{"formula": "cubic pyrochlore calcium pyrotantalate", "case": "element: Ca", "xc": "r²SCAN, harmonic", "RMS displacement of Ca along one axis at 298 K (r2SCAN) [Å]": 0.100}